DFT results

Calculations on one H2S molecule on free-standing monolayer h-BN with a six-atom hole (one ring) whose 6 rim atoms each carry one H (in its physisorption well) with r²SCAN+rVV10 yield a shortest H(molecule)–B(sheet) distance of 3.13 Å, a shortest S(molecule)–H(sheet) distance of 3.34 Å, a longest S-H bond length in the molecule of 1.343 Å, a greatest distance by which a membrane atom is displaced of 0.36 Å and a total magnetic moment of 0.00 μB.